DFT results

[rVV10] trigonal Sn2S2SeTe [P3m1], lattice parameters set to Ti2S2SeTe values: lowest optical phonon frequency at Γ (imaginary shown as negative) = 38.15 1/cm
[SCAN] trigonal La2Cu2GeSn [P3m1], lattice parameters set to Y2Cu2GeSn values: N(E) within ~0.2 eV of E_F = 0.163 states/eV per atom
[DFT-HSE06] monoclinic MgTeSe4 [P2/c]: volume per atom = 27.0 Å3/atom
[DFT-PBEsol] monoclinic HgMg2N2 [C2/m]: Θ_D (elastic) = 309.5 K
[DFT-r2SCAN] monoclinic Al2B2PAs3 [Cm]: lowest optical phonon frequency at Γ (imaginary shown as negative) = 81.95 1/cm
[OFR2] Pt2SeS [Fmmm], -2.25% uniaxial strain along [100], other dimensions held: E(ε) − E(0) = 6.169 meV atom⁻¹, uniaxial stress σ (positive in tension) = -4.304 GPa
[HSE06+D3(BJ)] rhombohedral VSnS4 [R3m]: magnetic moment = 0.17 μ_B/atom
[DFT-r2SCAN] cubic PbCd3S4 [Pm-3m] (remark: doubtful: the cell and its end members may not have kept one structure): energy relative to the composition-weighted average of PbS and CdS in their Fm-3m forms = 64.20 meV atom⁻¹
[DFT-PBEsol] Sr2Pb4Te5S [C2/m]: reciprocal of the direction-averaged inverse hole effective mass = 0.190 m0, Hill shear modulus = 22.81 GPa, Hill Young's modulus E_H = 58.16 GPa, Poisson's ratio (Hill) = 0.275, longitudinal acoustic velocity (polycrystalline average) = 3.232 km s⁻¹
[DFT-PBEsol] monoclinic Cd2BaCs2Se4 [C2/m], +3.6% [100] uniaxial strain: static relative permittivity = 11.5
[DFT-HSE06] hexagonal RhAu [P-6m2]: lowest optical phonon frequency at Γ (imaginary shown as negative) = 79.35 1/cm
[DFT-r2SCAN] trigonal Al3GaIn2Sb6 [P31m]: mass per unit volume = 4.939 g/cc, average nearest-neighbor distance = 2.688 Å, cell parameter a = 7.683 Å, unit cell dimension c = 7.306 Å, ⟨d⟩ from the Sb site to its 4 NNs = 2.726 Å
[DFT-PBEsol] wolframite-type NbScO4: heat of formation = -3.16 eV per atom
[CHGNet 0.3.0 (machine-learned potential)] trigonal PdCo5 [P-3m1], under 10 GPa pressure: lowest optical phonon frequency at Γ (imaginary shown as negative) = 52.64 1/cm
[DFT-PBEsol] monoclinic ThLi2Rb2O4 [C2/m], +2.25% equibiaxial strain in (010), other strain components zero (remark: without LO-TO splitting): highest phonon wavenumber at q = 0 (without LO–TO splitting) = 546 1/cm
[PBEsol+DMFT] cubic CdMn3N [Pm-3m] (remark: not the ground state): largest local d moment surviving at long times in the paramagnet = 3.274 μ_B, largest instantaneous d-electron local moment = 3.482 μ_B